First-principles data

| Formula | Space group | Case | Theory | Result |
|---|---|---|---|---|
| Mo$_{3}$TaC$_{2}$N$_{2}$ | P3m1, #156 | - | HSE06 | DOS within ~0.2 eV of E$_{F}$ 0.257 states/eV per atom |
| Ir3Co | Pm-3m | on the lattice of Ir3Rh | GGA-PBEsol | DOS within ~0.2 eV of E$_{F}$ 1.557 states/eV per atom; highest spin moment of any atom 0.000 μB; direction-averaged ω$_{p}$ 8.114 eV; orientation-averaged ρλ product 4.017 10⁻¹⁶ Ω m² |
| Nb$_{2}$SrBaO$_{6}$ | Fm-3m, #225 | at p = 7.5 GPa | LDA | DOS within ~0.2 eV of E$_{F}$ 0.213 states/eV per atom |
| Al$_{3}$InN$_{2}$Sb$_{2}$ | Cm, #8 | - | r2SCAN+SOC | DOS within ~0.2 eV of E$_{F}$ 0.216 states/eV per atom |
| NbNi4Ga | C2/m | - | BLYP | DOS within ~0.2 eV of E$_{F}$ 0.694 states/eV per atom |
| GaCoMg | I4mm, #107 | - | HISS | DOS within ~0.2 eV of E$_{F}$ 0.193 states/eV per atom; spin polarization P close to the Fermi level -43.52 %; highest spin moment of any atom 1.779 μB |
| Ni$_{2}$V | Immm, #71 | fixed MoNi$_{2}$ cell | r²SCAN | DOS within ~0.2 eV of E$_{F}$ 0.935 states/eV per atom; mean Fermi speed 3.251 10⁵ m/s; direction-averaged ω$_{p}$ 5.051 eV; orientation-averaged ρλ product 7.012 10⁻¹⁶ Ω m² |
| Nb$_{3}$Ta$_{2}$Ti | P4/mmm, #123 | +3% strain along the [110] axis, no transverse cell relaxation | optB86b-vdW | DOS within ~0.2 eV of E$_{F}$ 1.745 states/eV per atom |
| Mn$_{2}$V$_{3}$TaTi$_{4}$ | Amm2, #38 | +3% strain along the [100] axis, no transverse cell relaxation | GGA-PBEsol | DOS within ~0.2 eV of E$_{F}$ 1.487 states/eV per atom |
| GaPtBa | P-6m2, #187 | - | BLYP | DOS within ~0.2 eV of E$_{F}$ 0.758 states/eV per atom; mean Fermi speed 4.400 10⁵ m/s; shear modulus (VRH average) 11.99 GPa; modulus of elasticity (Hill average) 33.26 GPa; elastic constant C$_{11}$ 74.04 GPa; elastic constant C$_{12}$ 57.81 GPa |
| Au$_{4}$Nb | I4/m, #87 | -2.4% strain along the [001] axis, no transverse cell relaxation | TM | DOS within ~0.2 eV of E$_{F}$ 0.966 states/eV per atom; strain energy 7.179 meV/atom; σ$_{uniaxial}$ (tensile > 0) -5.508 GPa |
| CuO | P3m1, #156 | - | GGA-PBEsol | DOS within ~0.2 eV of E$_{F}$ 1.163 states/eV per atom |